Computed values

## h-BN [P63/mmc], magnesium–boron complex (MgB–BN), at the measured lattice, charge +2, spin 1/2, about Cs symmetry, nucleus: B with 3 N at 1.44 to 1.47 Å, 2.66 Å from the atom with the most spin, mean of 2 alike
DD-PBE0 on HSE06 geometries results
isotropic hyperfine parameter a for ¹¹B: 5.49 MHz
dipolar hyperfine coupling T of ¹¹B (A∥ = a_iso + 2T): 0.93 MHz
¹¹B quadrupolar coupling constant CQ: 3.76 MHz
net spin within the atom's Voronoi cell: 0.004 electrons

## SiC [P63mc], Cl on C's site at the Si core of the basal 30° Shockley partial, 4H polytype, Burgers vector 1/3⟨1-100⟩, line along ⟨11-20⟩, glide plane (0001), core structure: glide set, with its core atoms paired along the line, one defect per 12.3 Å of line
HSE06 on r2SCAN geometries results
remark: the same calculation in r2SCAN missed its lab check in Si
binding energy to the dislocation (positive = attractive) at a Fermi level 0.72 eV above the VBM: 0.96 eV
binding energy to the dislocation (positive = attractive) at a Fermi level 2.96 eV above the VBM: 1.47 eV

## Si2CN4 [Aea2], Sr on C's site
HSE06 hybrid DFT results
remark: this charge state isn't settled
dNN(Sr–N) at q = +1: 2.38 Å
distance of the Sr atom from the lattice site, charge +1: 2.50 Å
dNN(Sr–N) at q = 0: 2.34 Å
distance of the Sr atom from the lattice site, charge 0: 2.37 Å
dNN(Sr–N) at q = -1: 2.34 Å
distance of the Sr atom from the lattice site, charge -1: 1.96 Å

## baddeleyite (O2Zr), technetium incorporated on the zirconium sublattice (TcZr), net spin 1 μB at charge -2 and 2 μB at charge -3
HSE06 hybrid DFT results
remark: the spin is unsure; a lower electronic state was found; one charge is never the lowest (negative U); one vibration describes it poorly; such values missed their lab check
HR factor, q = -2, starting at the q = -3 geometry: 64
effective mode energy in charge state -2, one-dimensional -2/-3 configuration coordinate: 25 meV
effective mode energy in charge state -3, one-dimensional -2/-3 configuration coordinate: 26 meV

## amorphous In-Ga-O with In:Ga = 3:1, O atom (bonded to 3 Ga at 1.85 to 2.06 Å), defect-free, quenched sample 8
HSE06 on r2SCAN geometries results
remark: such values missed their lab check; a learned potential made the glass
C_Q (e²qQ/h) of ¹⁷O: 5.24 MHz

## [NbO(C10H13N2O8)(H2O)] in aqueous solution, distorted pentagonal bipyramidal, singlet, ligand bound by 2 amine N and 3 carboxyl O, protonated at carboxyl O; ligand, in any protonation state: ethylenediaminetetraacetate
ωB97M-V/SMD//B3LYP-D4 with no outer waters results
highest occupied MO energy: -10.489 eV
lowest virtual orbital energy εL (possibly a diffuse state): 0.230 eV
ΔE_solv (continuum model): -219.5 kJ/mol
dipole moment: 12.72 D

## monoclinic HfO2 [P21/c], Ti on Hf's site next to a vacancy of O, on the O site with 3 Hf neighbours at a mean 2.08 Å, net spin 1 μB at charge +1 and 2 μB at charge 0
HSE06 hybrid DFT results
remark: such energies were too low in their lab check
classical (Franck-Condon) emission energy for radiative electron capture at charge +1: 0.49 eV
vertical optical ionization energy, electron to the conduction band, initial charge state 0: 2.59 eV

## gaseous imidazole
binary-encounter-Bethe (BEB) theory on G0W0 levels//ωB97X-D3(BJ) results
remark: this method missed its lab check
peak total electron-impact ionisation cross-section: 11.0 Å²

## intermetallic Mo3Al [Pm-3n], Cr3Si-type structure, in shear on (001) along [110], other stresses relaxed
r2SCAN meta-GGA results
bond distance r_Mo–Al (bond with the largest elongation, shear strain 17.5%): 2.932 Å
bond distance r_Mo–Al (bond with the largest elongation, shear strain 21%): 2.977 Å
bond distance r_Mo–Al (bond with the largest elongation, shear strain 24.5%): 3.027 Å
bond distance r_Mo–Al (bond with the largest elongation, shear strain 28%): 3.079 Å
bond distance r_Mo–Al (bond with the largest elongation, shear strain 31.5%): 3.132 Å
bond distance r_Mo–Al (bond with the largest elongation, shear strain 35%): 3.187 Å

## hydrogenated amorphous carbon (a-C:H) with 36% H (modelled as C96H54), reaction C-C + HBr → C-Br + H-C of one molecule with one C-C bond, at one 1.58 Å bond picked for a low transition state, with the attacked C bonded to 4 C, and the leaving C to 1 H and 2 C at angles of 110° and 125° to the bond
transition-state theory on r2SCAN+rVV10 results
remark: not checked against measurements; the glass is a bond-switching model; may be several orders of magnitude too high; a higher saddle may lie on the way; no tunnelling or back reaction
log10(r/s⁻¹) for the per-bond rate r at 25 °C and an equilibrium gas pressure of 1 bar: -19.5

## Y2O3 in non-crystalline form, one Ar atom, at one cell's bottleneck, centred 1.71 Å from the nearest atom of the undisturbed glass, closest contact Ar to O 2.61 Å
r2SCAN+rVV10 results
remark: not checked against measurements; a learned potential made the glass; bonds of the glass change; a lower path may be missing
bottleneck energy of the easiest permeation path through the glass, relative to the permeant in vacuum: 4.09 eV
bottleneck energy of the easiest diffusion path through the glass, relative to the most stable site: 2.80 eV
zero-point energy (ZPE) correction to the energy barrier for permeation: 0.03 eV

## the reaction Al(acac)(CH3)* → Al(CH3)* + acac* on Al-terminated Ni2Al3(10-11), acac: acetylacetonate
RPBE//rev-vdW-DF2 results
remark: the barrier may be too low, as DFT didn't follow the whole path; DFT didn't follow the whole path
energy barrier for the surface reaction from the adsorbed initial state: 0.86 eV